Calculations on I substituting for Te (next to 3 Bi and 3 Sn) in a sheet of SnBiSbTe4 (1 in 16) with DFT-PBE (remark: doubtful) yield a net spin moment of the cell of 0.336 μB and a largest spin moment on one atom of 0.013 μB.

Calculations on a silicon dopant on a phosphorus site (site 1 of 5) in Ga<sub>3</sub>Al<sub>3</sub>P<sub>5</sub>As (space group P3m1, no. 156) (5% Si) with DFT (r2SCAN) (remark: doubtful: the moment doesn't fit the electron count, so bands are partly filled on this k-mesh) yield a net spin moment of the cell of 0.516 μB and a largest spin moment on one atom of 0.072 μB.

With DFT-PBEsol, we obtain for a tungsten dopant on a titanium site in CrTiCN (space group R3m, no. 160) (under +2% of biaxial strain in the (0001) plane, 25% W) (remark: not the ground state) a net spin moment of the cell of 7.033 μB and a largest spin moment on one atom of 1.900 μB.

With r2SCAN+D3(BJ), we obtain for the neutral molybdenum vacancy (site 4 of 4) in ordered MoS<sub>0.25</sub>Se<sub>1.75</sub> (space group P3m1, no. 156) (36-atom cell) (remark: doubtful) a net spin moment of the cell of 0.276 μB and a largest spin moment on one atom of 0.099 μB.

With PBE+D3(BJ), we obtain for the neutral lanthanum vacancy in LaBiAl<sub>2</sub>O<sub>6</sub> (space group I-42m, no. 121) (40-atom cell) a net spin moment of the cell of 2.914 μB and a largest spin moment on one atom of 0.177 μB.

With DFT-PBEsol, we obtain for a neutral carbon interstitial in SnSi<sub>5</sub>C<sub>6</sub> (space group P3m1, no. 156) (36-atom cell) a net spin moment of the cell of 2 μB and a largest spin moment on one atom of 0.348 μB.

With DFT-PBEsol, we obtain for the neutral gallium vacancy in GaAlO<sub>3</sub> (space group R3c, no. 161) (40-atom cell) a net spin moment of the cell of 2.998 μB and a largest spin moment on one atom of 0.381 μB.

With DFT-PBEsol, we obtain for a neutral Ga-on-Se antisite (site 3 of 3) in a sheet of Ga8Se7S (32-atom cell) (remark: doubtful) a net spin moment of the cell of 0.333 μB and a largest spin moment on one atom of 0.044 μB.

Calculations on the neutral indium vacancy (site 2 of 2) in epsilon-InSe (space group P-6m2, no. 187) (32-atom cell) with PBE+D4 (remark: doubtful: the moment doesn't fit the electron count, so bands are partly filled on this k-mesh) yield a net spin moment of the cell of 0.556 μB and a largest spin moment on one atom of 0.040 μB.

With vdW-DF2, we obtain for a strontium dopant on an yttrium site (site 3 of 5) in LaY<sub>5</sub>O<sub>9</sub> (space group Cm, no. 8) (20% Sr) (remark: doubtful: a missing or small moment may come from starting with too little spin, or none) a net spin moment of the cell of 0.000 μB and a largest spin moment on one atom of 0.000 μB.

With DFT-PBEsol, we obtain for the neutral tin vacancy (next to 3 Ge and 1 Si) in ordered Sn<sub>0.3</sub>Ge<sub>0.3</sub>Si<sub>0.4</sub> (space group Cm, no. 8) (30-atom cell) a net spin moment of the cell of 0.005 μB and a largest spin moment on one atom of 0.000 μB.

With WC, we obtain for N substituting for C (site 3 of 5) in SiC (space group P3m1) (1 in 20) (remark: doubtful) a net spin moment of the cell of 0.022 μB and a largest spin moment on one atom of 0.001 μB.

Calculations on the neutral arsenic vacancy (site 2 of 3) in Al<sub>3</sub>PAs<sub>2</sub> (space group C222, no. 21) (24-atom cell) with DFT (LDA) (remark: doubtful) yield a net spin moment of the cell of 0.013 μB and a largest spin moment on one atom of 0.001 μB.

Calculations on the neutral aluminum vacancy in ordered Ga<sub>0.5</sub>Al<sub>0.5</sub>N (space group R-3m, no. 166) (32-atom cell) with DFT-PBEsol (remark: doubtful: the moment doesn't fit the electron count, so bands are partly filled on this k-mesh) yield a net spin moment of the cell of 0.830 μB and a largest spin moment on one atom of 0.083 μB.

Calculations on a neutral Li interstitial in Fe2O3 (space group R-3c) (40-atom cell) with HSEsol yield a net spin moment of the cell of 15 μB and a largest spin moment on one atom of 0.863 μB.

With revTPSS, we obtain for a lead dopant on a scandium site in BaSrScTaO<sub>6</sub> (space group F-43m, no. 216) (1 in 4) (remark: doubtful) a net spin moment of the cell of 0.407 μB and a largest spin moment on one atom of 0.143 μB.